r²SCAN gives a Zn atom (bonded to 4 O; 2.83 Å from the defect) at interstitial H (charge -1; as H on metal; nearest metals In at 1.8 Å, In at 1.9 Å, Zn at 2.8 Å, Zn at 3.0 Å and Zn at 3.3 Å) in amorphous InGaZnO4 of low density (5.24 g/cm³) (remark: such values missed their lab check; a learned potential made the glass; usually not the lowest form at this charge; includes a lasting rearrangement of the glass; the sign means little, as η is near 1) a quadrupole coupling C_Q of ⁶⁷Zn of -22.7 MHz and a field-gradient asymmetry η of 0.96.